Computed values

1. monoclinic ordered Mg0.375Zn0.625O in Pm: DFT-LDA theoretical widest band gap in the vicinity of the Fermi level 1.433 eV, theoretical electronic gap between occupied and empty levels 1.433 eV
2. 1T-HfS2 in P-3m1: rev-vdW-DF2 atomic volume 22 Å3/atom
3. (110)-oriented orthorhombic Cu-Zn-Sn compound CuZnSn surface in Fmmm, d_slab = 6.8 Å: DFT (PBEsol) (remark: doubtful: it includes the strain energy of another functional's geometry) surface formation energy 1.0 J m-2
4. (110)-oriented cubic cesium potassium manganese hydride CsKMnH6 surface in F-43m, d_slab = 12.0 Å: MACE-MPA-0 (machine-learned potential) surface formation energy 0.2 J m-2
5. trigonal Mg2H2O3 in P-3m1, sheet, N = 3 layers: PBE0@PBE theoretical direct gap E_g,dir 4.995 eV
6. rhombohedral indium gallium sulfide InGaS3 in R3c: DFT-LDA (remark: doubtful: the gap is so narrow that the bands may be inverted) electron effective mass m* 0.06 m_e
7. β-MoGe2 in I4/mmm, Ti-on-Mo substitution, +1% biaxial strain in the (001) plane, 1/9 doping: DFT (PBEsol) substitution energy E_sub -0.5 eV
8. trigonal In8AsP3Sb4 in P3m1: PET-OMAD-S (machine-learned potential) B_0 49 GPa